Computed values

With r2SCAN+rVV10, we obtain for the band of the Si-O stretch of OH bonded to Si (mixed with the bend of OH bonded to Si; motion of the slab's own bonds; 5 modes per cell) at the reacting site before the step O-H* + HfCp(NMe2)3 → O-Hf(NMe2)3* + CpH on α-cristobalite SiO2(101) with 4.9 single silanols per nm² (1.6 nm² cell) (remark: not checked against measurements) an IR intensity per cell with the field normal to the surface of 370 km/mol.